Calculated properties

Formula & Space group & Case & Method & Remark & Result \\
\hline
tetragonal Cu$_{2}$BeSnTe$_{4}$ & I-4, no. 82 & temperature: 300, mass of: Te, mass: 32.1 & Boltzmann equation in r2SCAN+rVV10, with Te's mass set to 32.1 & - & directionally averaged κ$_{L}$ at 300 K from the r2SCAN phonon BTE with one element's mass altered 9.51 W m-1 K-1; largest principal value of the r2SCAN BTE lattice thermal conductivity tensor at 300 K with the mass of one element artificially altered 9.75 W m-1 K-1; minimum over directions of the lattice thermal conductivity κ$_{l}$ at 300 K from r2SCAN Boltzmann transport with mass substitution on one element 9.04 W m-1 K-1; lattice thermal conductivity anisotropy κ$_{max}$/κ$_{min}$ at 300 K with one element's mass changed (BTE, r2SCAN) 1.08; isotopically pure average lattice thermal conductivity at 300 K (r2SCAN, BTE, one element's mass changed) 9.71 W m-1 K-1; mean relative phonon linewidth at 300 K (BTE, r2SCAN, one element's mass changed) 1.82 % \\
Sc2SiS & I41/amd & temperature: 300, grain: 20, mass of: Si, mass: 128.0 & Boltzmann equation in r2SCAN+rVV10, with Si's mass set to 128 & without scattering by electrons; metallic, and in good metals electrons carry most of the heat; the lattice part leaves out scattering by electrons, so may be too high & directionally averaged κ$_{L}$ at 300 K from the r2SCAN phonon BTE with one element's mass altered 21.08 W m-1 K-1; largest principal value of the r2SCAN BTE lattice thermal conductivity tensor at 300 K with the mass of one element artificially altered 25.63 W m-1 K-1; minimum over directions of the lattice thermal conductivity κ$_{l}$ at 300 K from r2SCAN Boltzmann transport with mass substitution on one element 11.97 W m-1 K-1; lattice thermal conductivity anisotropy κ$_{max}$/κ$_{min}$ at 300 K with one element's mass changed (BTE, r2SCAN) 2.14; isotopically pure average lattice thermal conductivity at 300 K (r2SCAN, BTE, one element's mass changed) 22.05 W m-1 K-1; κ$_{L}$ along a at 300 K (BTE, r2SCAN, one element's mass modified) 25.63 W m-1 K-1 \\